{"compound": "Al1 Lu1 Pd1", "space_group": "P-62m", "system": "J ∥ [0001] on (11-20), single crystal, Fuchs-Sondheimer-type diffuse surfaces with p = 0", "method": "PBEsol + a Boltzmann size-effect model", "remark": "not checked against measurements; its bulk resistivity comes from a calculation that missed its lab check; the lattice has imaginary phonons at 295 K in one or more functionals", "film resistivity ρ at t = 5 nm, T = 295 K [μΩ cm]": 19.7, "film resistivity ρ at t = 10 nm, T = 295 K [μΩ cm]": 18.2, "film resistivity ρ at t = 20 nm, T = 295 K [μΩ cm]": 17.3}